DFT results

1. GaCoIrV (F$\bar{4}$3m): HSE06 hybrid DFT (remark: doubtful: it includes the strain energy of another functional's geometry) ΔE$_f$ -0.7 eV per atom
2. BiIn (P4$_2$/mnm): r²SCAN+rVV10 ΔE$_f$ 0.0 eV per atom
3. GaMg$_2$ (P$\bar{6}$2m): r2SCAN meta-GGA ΔE$_f$ -0.2 eV per atom [observed: GaMg2 (P-62c): formation enthalpy = -35.1 kJ/mol (referred to solid Mg and solid Ga)]
4. AgCuPd$_2$La$_2$Ca$_2$ (Cm): rev-vdW-DF2 calculated E$_g$ 0.0 eV